DFT results

Crystal & Space group & Case & Theory & Remark & Result \\
\hline
Al(100) surface carrying 6.3 adsorbed nitrogen atoms per nm², with no termination before adsorption & - & removal of one surface atom as Al(g), cell area 1.27 nm² & rev-vdW-DF2//r2SCAN+rVV10 & not checked against measurements; a rebuilt layer, which a real surface needn't reach; an upper bound & energy required for removal at the least strongly held site found, any ligands being taken from the surface 3.53 eV \\
cluster of 2 Ta atoms on W(110) precovered with 0.5 ML of O at threefold sites in a (2×1) pattern & - & putative ground state, reactive adsorption included & RPBE & the same calculation in r2SCAN+rVV10 missed its lab check; it reacts with the surface, and a lower structure may well be missing & cluster binding energy per atom vs. separated adatoms on the surface (positive = bound) 1.01 eV; excess energy per atom relative to the bulk metal 0.06 eV; energy released per atom on forming the adsorbed cluster from free gas-phase atoms (positive if exothermic) 7.42 eV \\
SnS-type monolayer of SnSiSe2 (Si and Se above, Sn and Se below) & - & coherent polarization reversal at fixed lattice & DFT (r2SCAN) & not checked against measurements; the gap closes away from the polar form, so it's sensitive to the k-mesh & ferroelectric switching barrier 725.51 meV per 4-atom cell \\
InP & - & complex of magnesium at the indium position and a phosphorus-on-indium antisite defect, charge -1, C1 symmetry, local vibrational mode: the 11th highest of 14 found about its light atoms, in a phonon gap & DFT (r2SCAN) & further local modes may be missing & fraction of the mode's kinetic energy localized on the defect's P atom 0.59; fraction of the mode's kinetic energy localized on the defect's Mg atom 0.09; modal kinetic energy fraction (one P at 2.23 Å from the defect P) 0.08; modal kinetic energy fraction (one P at 2.28 Å from the defect P) 0.02; kinetic energy fraction of the mode localized on a P neighbor at 2.51 Å from the defect Mg 0.02; angular deviation from ⟨111⟩ of the motion of the phosphorus atom in the defect 6 degrees \\
bare Rh(111) & - & ordered monolayer of the phosphonic acid C18H39O3P (R-PO(OH)2 → RPO3* + H2, R = octadecyl), 4.02 molecules per nm², 1 per cell & rev-vdW-DF2 & this kind of calculation missed its lab check & monolayer thickness (top atom of the uncoated surface to top atom of the molecules, excluding H) 19.4 Å \\
tetragonal MoSi2 & No. 139 & (001) cleavage through a layer of substitutional O on Si sites, C11b structure, 2.44 O per nm² or 1 per 4 primitive cells of the plane, charge-neutral cell, cleaved between atomic planes 1.33 Å apart, Si-terminated on both sides & r2SCAN+rVV10 on r2SCAN geometries & not checked against measurements & W_sep(with O) − W_sep(pure) per O atom for rigid cleavage -2.25 eV; ideal cleavage strength (rigid separation, estimated at the opening where the r2SCAN stress peaks) 31.0 GPa; estimated change in peak cohesive stress (σ_max − σ_max,pure)/σ_max,pure at the r2SCAN peak-traction opening -14.7 % \\
rhombohedral LaAlO3 & - & complex of hafnium at the aluminum position and a vacant lanthanum site, charge -2, atom: O with 1 Al at 1.81 Å, 1 Hf at 1.97 Å and 3 La at 2.71 to 2.78 Å, 2.0 Å from the defect & PBEsol ΔSCF on r2SCAN geometries & such values missed their lab check & O 1s XPS chemical shift relative to the defect-free host -0.18 eV \\
Zn-site-doped ZnSe (F-43m) with 3.4×10²⁰ Al atoms per cm³ (1.56% of that sublattice) & - & periodic charge-neutral doping, pristine r2SCAN lattice constants, SOC not included & LAK on r2SCAN geometries & not checked against measurements & root-mean-square matrix element for electron scattering by dopants, multiplied by the cell volume, at wavevector transfer 0.48 Å⁻¹ and 0.94 eV from the band edge 100 eV Å³ \\